Computed values

formula, symmetry, case, method, energy gap at the PBEsol+U+V level [eV]
triclinic Sr16V12O39, P1, element: V, PBEsol+U+V (U and V by linear response), 2.37
tetragonal CrGeSbO6, P42nm, element: Cr, PBEsol+U+V (U and V by linear response), 2.27